Computed values

TeSe5 (No. 1) by GLLB-SC -> calculated min. direct gap 0.628 eV